Computed values

compound  case  functional  intrinsic atomic orbital charge on Sr [e]  intrinsic atomic orbital charge on the catecholate ligand [e]  mean intrinsic atomic orbital charge per water ligand [e]  intrinsic atomic orbital charge on the most positive H [e]
aqueous [Sr(C6H5O2)(H2O)7]⁺  square antiprismatic, singlet, ligand bound by 1 phenolic O, protonated at phenolic O; ligand, in any protonation state: catecholate  ωB97M-V/SMD//B3LYP-D4 with no outer waters  1.79  -0.86  0.01  0.423